First-principles data

r²SCAN predicts that Taᵢ diffusion in monoclinic zirconia (path: the lowest for long-range travel along one line, charge +2) (remark: a rival form or path lies close; the supercell may bias an open shell's anisotropy; a doubtful electronic state; it may have changed its form; not checked against measurements) has an activation energy for migration under -2% biaxial strain in the (001) plane of 2.705 eV.